DFT results

- O vacancy plus added H and F near the interface between amorphous HfO2 and the amorphous InGaZn4O7 beneath it, d_int = 0.6 Å (in a-InGaZn4O7, from interface #1): r²SCAN (remark: one site in one model; one charge is only metastable; the glass itself may hold the carrier; the same calculation in HSE06 missed its lab check) thermodynamic charge-state transition energy (+2/0) measured from the valence band top of amorphous InGaZn4O7 2.23 eV, thermodynamic charge-state transition energy (+1/0) measured from the valence band top of amorphous InGaZn4O7 -0.01 eV
- near-interfacial V_O defect with one N atom added, a-Al2O3 on a-InGaZn4O7, d_int = 2.2 Å (in a-InGaZn4O7, from interface #1): r²SCAN (remark: one site in one model; the glass itself may hold the carrier; includes a wider rearrangement of the stack; the same calculation in HSE06 missed its lab check) thermodynamic charge-state transition energy (+3/+2) measured from the valence band top of amorphous InGaZn4O7 0.36 eV, thermodynamic charge-state transition energy (+3/0) measured from the valence band top of amorphous InGaZn4O7 0.35 eV, thermodynamic charge-state transition energy (+2/0) measured from the valence band top of amorphous InGaZn4O7 0.35 eV